r2SCAN+rVV10 gives a MnNb₂Ta₂(001) slab [I4/mmm] (d_slab = 8.1 Å) a density of states within about 0.2 eV of the Fermi energy of 1.274 states/eV per atom.